- underdense amorphous InGaZnO4 of density 4.75 g/cm³, Ga atom (with a share of the trapped electrons; neighbours O at 1.77, 1.89, 1.90 and 1.92 Å; nearest metal Ga at 2.70 Å; 2.16 Å from the defect) at an O vacancy (charge 0; the missing O was bonded to 1 In, 2 Ga and 1 Zn; nearest metals Ga at 1.6 Å, In at 2.1 Å, Ga at 2.2 Å, Zn at 2.5 Å and Ga at 2.9 Å): DFT (r2SCAN) (remark: not checked against measurements; a learned potential made the glass; with the core hole its sign may differ) initial-state Ga 1s binding-energy shift (relative to its element's mean in the defect-free film) -0.27 eV, initial-state Ga 1s binding-energy shift (relative to the same atom without the defect) 0.06 eV